Calculated properties

| Compound | Case | Method | Remark | Result |
|---|---|---|---|---|
| isolated slab with 6 metal-atom layers built from bulk ferroelectric Pca21 HfO2 in the (010) orientation | polar axis along c, 1 HCl adsorbed on each surface per 26 Å² cell | r²SCAN on r²SCAN+rVV10 geometries | not checked against measurements; sensitive to the arrangement of H | magnitude of the difference between its faces' vacuum levels 0.00 eV |
| isolated slab with 6 metal-atom layers built from bulk ferroelectric Pca21 ZrO2 in the (010) orientation | polar axis along c, 2 NH3 adsorbed on each surface per 27 Å² cell | r²SCAN+rVV10 | not checked against measurements; sensitive to the arrangement of H | magnitude of the difference between its faces' vacuum levels 0.00 eV; change in ionisation energy from the bare film (from the bulk band edge, mean of both faces) -2.32 eV |
| a free-standing (011) film of 8 cation layers cut from monoclinic (P21/c) Hf0.5Zr0.5O2 | Hf and Zr in alternate planes, with 4 H2O taken up on each face per 38 Å² cell | LDA on r²SCAN+rVV10 geometries | not checked against measurements; some molecules are loosely bound and turn easily; sensitive to the arrangement of H | magnitude of the difference between its faces' vacuum levels 0.06 eV |
| free-standing wurtzite (P6_3mc) ZnO(10-10) slab with 6 cation layers | 2 adsorbed H2O per face in a 2×1 cell (34 Å²) | LDA on r²SCAN+rVV10 geometries | not checked against measurements; sensitive to the arrangement of H | magnitude of the difference between its faces' vacuum levels 0.00 eV |